Pd; PBEsol; bulk modulus B0: 206 GPa; vs observed: bulk modulus 180.8 GPa (300 K)
ScInO3 (scandium indium oxide) (space group R3c); MACE-MPA-0 (machine-learned potential); bulk modulus B0: 162 GPa
LiBeP (space group P4/nmm), on the lattice of LiBeAs; WC (remark: doubtful); bulk modulus B0: 42 GPa
zinc-blende FeO, on the lattice of ZnO; LDA; bulk modulus B0: 166 GPa; vs observed: unstrained FeO (wüstite, Fm-3m): bulk modulus 153 GPa (298 K, isothermal, K' fixed at 4)
intermetallic AgCoNiAl3 (space group P3m1); PET-OMat-S (machine-learned potential); bulk modulus B0: 133 GPa
4H-Ge (space group P6_3/mmc); GFN1-xTB (tight binding); bulk modulus B0: 70 GPa; vs observed: Ge (diamond, Fd-3m): bulk modulus 75 GPa (single crystal, adiabatic)
CuK2AsCl6 (space group Fm-3m); PBEsol; bulk modulus B0: 40 GPa
CuPt-ordered GaInAs2 (space group R3m); r2SCAN; bulk modulus B0: 63 GPa
Sn3N4 (tin nitride) (space group P31c); PET-MAD-S 1.6+D3(BJ) (machine-learned potential); bulk modulus B0: 119 GPa; vs observed: Sn3N4 (γ, spinel, Fd-3m): bulk modulus 149 GPa (equation of state)
rock-salt MgS (space group Fm-3m); PBEsol; bulk modulus B0: 78 GPa; vs observed: bulk modulus 78.9 GPa
TiAl3O6 (titanium aluminum oxide) (space group R3); MACE-MPA-0 (machine-learned potential); bulk modulus B0: 215 GPa
TiInN2 (titanium indium nitride) (space group P4/mmm), on the lattice of HfTiN2; PET-OMat-S (machine-learned potential); bulk modulus B0: 260 GPa
Zn5S4Te (space group I-4m2); PET-OMat-S (machine-learned potential); bulk modulus B0: 62 GPa
InS (indium sulfide) (space group C2/m); PBE+D3(BJ); bulk modulus B0: 36 GPa
intermetallic WMo7 (space group P2/m); PET-OMat-S (machine-learned potential); bulk modulus B0: 253 GPa
S (space group P3_121); PBE+D3(BJ); bulk modulus B0: 16 GPa; vs observed: S (orthorhombic, Fddd): bulk modulus 7.7 GPa
CaMgGe (calcium magnesium germanide) (space group F-43m); PBEsol; bulk modulus B0: 44 GPa
NiS (nickel sulfide) (space group P4_2/mmc); PET-OMat-S (machine-learned potential); bulk modulus B0: 109 GPa; vs observed: NiS (NiAs type, P63/mmc): bulk modulus 156 GPa (isothermal, powder XRD)
Mg3CdSnSiO8 (space group R3m); MACE-MPA-0 (machine-learned potential); bulk modulus B0: 150 GPa
TaNb3C2N2 (space group C2/m); SevenNet-0 (machine-learned potential); bulk modulus B0: 281 GPa
HfGeO4 (space group Cmmm); PBEsol; bulk modulus B0: 228 GPa; vs observed: HfGeO4 (I41/a): bulk modulus 242 GPa
Na2ZnNbO4 (space group P-6m2); SevenNet-l3i5 (machine-learned potential); bulk modulus B0: 62 GPa
Mg2SiMoO7 (space group Cm); MACE-MPA-0 (machine-learned potential); bulk modulus B0: 103 GPa
Mn (space group Fm-3m); PBEsol (remark: doubtful); bulk modulus B0: 311 GPa; vs observed: Mn (I-43m): bulk modulus 118 GPa (293 K)